First-principles data

* hollow-site C adatom dangling bond backed by three Si near the SiO2/4H-SiC interface on the polar faces (model 3), 0.5 Å into the amorphous SiO2 from interface 1, the Si face, (0001), of 4H-SiC against SiO2, total charge 0, reaction: C• + H2 → C-H + H: HSE06 hybrid DFT (remark: one path at one site in one model; this method missed its lab check) saddle-point energy relative to the neutral dangling bond and H2 at infinite separation 0.50 eV, reaction energy at infinite separation of reactants and products -0.19 eV